{"formula": "2H-aluminum monophosphide", "case": "at a pressure of 4 GPa", "experiment": "AlP (F-43m) at ambient pressure: band gap = 2.45 eV (300 K)", "xc": "HSE06@PBE", "computed band gap [eV]": 2.65}
{"formula": "Ca₃CdF₈", "sg": "No. 65", "xc": "PET-MAD-S 1.6 (machine-learned potential)", "volume [Å³/atom]": 13.4}
{"formula": "CsNaSnN₂", "sg": "No. 115", "xc": "PET-OMat-S (machine-learned potential)", "remark": "without LO-TO splitting", "highest zone-center phonon [cm-1]": 464}
{"formula": "BaVSe₃", "sg": "No. 194", "case": "antiferromagnetic order between adjacent (0001) planes", "xc": "PBEsol", "density [g/cm³]": 5.970, "mean distance to the nearest neighbour [Å]": 2.683}
{"formula": "MnCoNi₆", "sg": "No. 123", "case": "under uniaxial strain of +1% in the [001] direction", "xc": "PBEsol", "mean transverse strain [%]": -0.362}
{"formula": "GaAl₆As₇", "sg": "No. 160", "xc": "PBE+D3", "remark": "doubtful: it includes the strain energy of another functional's geometry", "formation energy [eV/atom]": -0.46}
{"formula": "C₅SiN₈", "sg": "No. 82", "xc": "PBEsol", "computed band gap [eV]": 2.61}
{"formula": "TiSi", "sg": "Cmmm", "case": "+1.6% biaxial strain in the (010) plane", "xc": "r²SCAN", "density of states within about 0.2 eV of the Fermi level [states/eV per atom]": 0.501, "energy relative to the unstrained cell [meV/atom]": 4.616, "mean in-plane stress, positive in tension [GPa]": 2.629}
{"formula": "AlGa₃P₄", "sg": "No. 215", "xc": "LDA", "electron effective mass [m_e]": 0.31}
{"formula": "TaMo2N3", "sg": "P-6m2", "case": "+1% uniaxial strain along [0001]", "xc": "PBEsol", "volume [Å³/atom]": 10.1}
{"formula": "Zr2Ta3", "sg": "R-3m", "xc": "PBEsol", "volume [Å³/atom]": 19.1}
{"formula": "Hf3SiO8", "sg": "Cmmm", "case": "Pmmm order", "xc": "HSE06", "remark": "doubtful: it includes the strain energy of another functional's geometry", "energy relative to the Immm order [meV/atom]": -6.202}
{"formula": "MoSi₇C₈", "sg": "No. 160", "case": "at a pressure of 6 GPa", "xc": "PBE", "volume [Å³/atom]": 10.5}
{"formula": "CaYSbS", "sg": "No. 123", "xc": "rev-vdW-DF2", "elastic constant C33 [GPa]": 136.1, "elastic constant C44 [GPa]": 30.58}
{"formula": "delta3-molybdenum mononitride", "case": "-3% (0001) biaxial strain, out-of-plane dimension fixed", "xc": "PBEsol", "mean distance to the nearest neighbour [Å]": 2.109, "shortest distance from N to its first shell of neighbours [Å]": 2.099, "longest distance from N to its first shell of neighbours [Å]": 2.151}
{"formula": "GeSi₃O₈", "sg": "No. 65", "xc": "PBE", "volume [Å³/atom]": 8.4}
{"formula": "LAH", "sg": "No. 215", "case": "+0.75% isotropic strain within the (110) plane", "xc": "HSE06@PBE", "computed smallest direct gap [eV]": 6.502}
{"formula": "Hf3VO8", "sg": "C2/m", "case": "+3% uniaxial strain along [010]", "xc": "PBEsol", "volume [Å³/atom]": 11.9}
{"formula": "NbCoNi2Al2", "sg": "Amm2", "xc": "AM05", "formation energy [eV/atom]": -0.41}
{"formula": "IrNiCu₄Ga₄", "sg": "No. 99", "case": "under uniaxial strain of -1.5% in the [001] direction", "xc": "PBE", "density of states within about 0.2 eV of the Fermi level [states/eV per atom]": 0.442}
{"formula": "SrPbTi₂O₆", "sg": "No. 25", "xc": "PBE", "volume [Å³/atom]": 13.9}
{"formula": "Dy₂Ru₉Fe₃P₇", "sg": "No. 174", "xc": "PBE", "volume [Å³/atom]": 14.2}
{"formula": "Hf2ZrTiSi4", "sg": "Pm", "xc": "PET-OMAD-S (machine-learned potential)", "remark": "without LO-TO splitting", "highest zone-center phonon [cm-1]": 411}
{"formula": "TiSSe", "case": "two-dimensional crystal, +3% equibiaxial in-plane strain", "xc": "PET-OMat-S (machine-learned potential)", "energy relative to the unstrained cell [meV/atom]": 13.63, "mean in-plane stress, positive in tension [N/m]": 2.006}